First-principles data

Li2LaCeSe4 (P2/m) was studied in r2SCAN+rVV10, where its net magnetization equals 0.12 Bohr magnetons per atom.
BiMnIn$_2$Se$_6$ (C2/c, no. 15) was studied in r2SCAN+rVV10, where its net magnetization equals 0.40 Bohr magnetons per atom.
Within r2SCAN+U, Ba2CeCo2O6 (C2/m) is found to have a net magnetization of 0.00 Bohr magnetons per atom.
Within r²SCAN, Ti$_3$Ir$_2$CuGaAl$_2$ (Amm2, no. 38) is found to have a net magnetization of 0.01 Bohr magnetons per atom.
Within r2SCAN+rVV10, La$_8$PdAs$_3$Te$_4$ (R$\bar{3}$m, no. 166) is found to have a net magnetization of 0.11 Bohr magnetons per atom.
Fe$_2$ScOsO$_8$ (Cmmm, no. 65) was studied in r2SCAN+U, where its net magnetization equals 0.00 Bohr magnetons per atom.
Within r2SCAN+U, MgFeV(P$_2$O$_7$)$_2$ (P1, no. 1) is found to have a net magnetization of 0.14 Bohr magnetons per atom.
VNi$_3$Ga$_2$ (P4/mmm, no. 123) was studied in r²SCAN, where its net magnetization equals 0.00 Bohr magnetons per atom.